When ordered Na$_{1.5}$Li$_{0.5}$SnO$_3$ (C2/m, monoclinic) is calculated with DFT-r2SCAN, the closest Li–O contact distance is 2.05 Å, the closest Sn–O contact distance is 2.07 Å and the closest Na–O contact distance is 2.32 Å.
When Ti$_3$Fe$_2$ (P4/mmm, tetragonal) is calculated with DFT-r2SCAN, the Ti 3d projected DOS at the Fermi level (states/eV per Ti atom) is 0.59 and the Fe 3d projected DOS at the Fermi level (states/eV per Fe atom) is 0.19.
When D024 ZrPd$_3$ (P6$_3$/mmc, hexagonal) is calculated with DFT-r2SCAN, the ⟨q$_{Bader}$⟩(Zr) is 1.82 e and the ⟨q$_{Bader}$⟩(Pd) is -0.61 e.
When La$_7$YAl$_8$O$_{24}$ (Pm-3m, cubic) is calculated with DFT-r2SCAN, the m$_e$* (DOS) is 0.90 m_0, the conduction-band effective DOS at room temperature is 2.1e+19 cm⁻³, the energy difference between the first and second conduction bands is 0.00 eV, the hole effective mass is 1.6 m_0, the DOS effective mass m*$_{DOS}$ (holes) is 6.0 m_0 and the effective density of states in the valence band at room temperature is 3.7e+20 cm⁻³.